Calculated properties

## thermal ALD of W on W(110) from WH2Cp2, then O2, then NH3, doses: 10 Pa for 2 s then 100 Pa for 10 s then 100 Pa for 10 s, with 5 s purges
a mean-field microkinetic model on RPBE//rev-vdW-DF2 (worse than guessing on published processes) results
remark: this model missed its lab check; the precursor already loosens a ligand as it lands; the model has no sink for the precursor's carbon, so any that stays limits growth; saturation is unsure, as dense layers rebuild the surface; self-limited growth, with solid W17O47 favoured
net growth per cycle of tungsten at a deposition temperature of 200 °C: 1.5 atoms/nm²
net growth per cycle of tungsten at a deposition temperature of 300 °C: 1.5 atoms/nm²